Computed values

Formula & Symmetry & Method & Result \\
\hline
ScCo$_2$NiC & P4/mmm, No. 123 & r2SCAN & imaginary dielectric function ε$_2$ (interband only) at 3 eV 14; imaginary dielectric function ε$_2$ (interband only) at 5 eV 10 \\
Sc2MgAl9 & P4/mmm & r2SCAN & imaginary dielectric function ε$_2$ (interband only) at 0.5 eV 41; imaginary dielectric function ε$_2$ (interband only) at 0.75 eV 41; imaginary dielectric function ε$_2$ (interband only) at 1 eV 38; imaginary dielectric function ε$_2$ (interband only) at 1.25 eV 36; imaginary dielectric function ε$_2$ (interband only) at 1.5 eV 35; imaginary dielectric function ε$_2$ (interband only) at 2 eV 46 \\
BaPdGe$_3$ & Cmcm, No. 63 & r2SCAN & imaginary dielectric function ε$_2$ (interband only) at 3 eV 12; imaginary dielectric function ε$_2$ (interband only) at 5 eV 7.5 \\
La$_2$YMg$_3$ & P4/mmm, No. 123 & r2SCAN & imaginary dielectric function ε$_2$ (interband only) at 0.5 eV 43; imaginary dielectric function ε$_2$ (interband only) at 0.75 eV 33; imaginary dielectric function ε$_2$ (interband only) at 1 eV 35; imaginary dielectric function ε$_2$ (interband only) at 1.25 eV 34; imaginary dielectric function ε$_2$ (interband only) at 1.5 eV 28; imaginary dielectric function ε$_2$ (interband only) at 2 eV 17 \\
NbV2W2 & R-3m & r2SCAN & imaginary dielectric function ε$_2$ (interband only) at 0.5 eV 128; imaginary dielectric function ε$_2$ (interband only) at 0.75 eV 69; imaginary dielectric function ε$_2$ (interband only) at 1 eV 39; imaginary dielectric function ε$_2$ (interband only) at 1.25 eV 30; imaginary dielectric function ε$_2$ (interband only) at 1.5 eV 30; imaginary dielectric function ε$_2$ (interband only) at 2 eV 27 \\
yttrium platinum copper boride Y2Pt6CuB & R-3m & r2SCAN & imaginary dielectric function ε$_2$ (interband only) at 3 eV 12; imaginary dielectric function ε$_2$ (interband only) at 5 eV 7.4 \\
V$_5$W$_5$Cr$_2$ & C2/m, No. 12 & r2SCAN & imaginary dielectric function ε$_2$ (interband only) at 0.5 eV 104; imaginary dielectric function ε$_2$ (interband only) at 0.75 eV 51; imaginary dielectric function ε$_2$ (interband only) at 1 eV 38; imaginary dielectric function ε$_2$ (interband only) at 1.25 eV 33; imaginary dielectric function ε$_2$ (interband only) at 1.5 eV 30; imaginary dielectric function ε$_2$ (interband only) at 2 eV 27 \\
Ta$_4$ZnSi & P4/mcc, No. 124 & r2SCAN & imaginary dielectric function ε$_2$ (interband only) at 0.5 eV 51; imaginary dielectric function ε$_2$ (interband only) at 0.75 eV 32; imaginary dielectric function ε$_2$ (interband only) at 1 eV 27; imaginary dielectric function ε$_2$ (interband only) at 1.25 eV 25; imaginary dielectric function ε$_2$ (interband only) at 1.5 eV 26; imaginary dielectric function ε$_2$ (interband only) at 2 eV 23 \\